DFT results

According to HSE12s, Sc3Ir3Co3AlIn2 in Imm2 has an average volume per atom of 15.1 Å^3/atom. At the PET-OMat-S (machine-learned potential) level, Mo2Ta2C3 in C2/m shows an average volume per atom of 12.0 Å^3/atom. According to CAM-B3LYP, LiNi2IO6 in R3 has an average volume per atom of 10.6 Å^3/atom. According to PBEsol, Hf2TiCoV4Ge4 in Amm2 (pressure: 10 GPa) has an average volume per atom of 14.3 Å^3/atom. According to MS0, CaZnHf2O6 in Imm2 has an average volume per atom of 12.2 Å^3/atom. At the LDA level, Ba2SrIn3Sn3H3 in R3 shows an average volume per atom of 24.0 Å^3/atom. According to PET-OMat-S (machine-learned potential), CdAg2ZrS4 in I-4 has an average volume per atom of 25.1 Å^3/atom. According to HSE06, Sc2NiTl in P4/mmm has an average volume per atom of 19.4 Å^3/atom. At the r2SCAN level, Ta2V3Fe in R-3m shows an average volume per atom of 14.3 Å^3/atom. According to PET-MAD-S 1.6 (machine-learned potential), HfZr3Ga4Sb4 in I4mm has an average volume per atom of 21.5 Å^3/atom. At the PBEsol level, ZnSiN2 (zinc silicon nitride) in R-3m (pressure: 4 GPa) shows an average volume per atom of 8.4 Å^3/atom. According to HSE06+D3, Mg2Al2Te4Se in P-3m1 (-1% [1-100] uniaxial strain) has an average volume per atom of 28.2 Å^3/atom.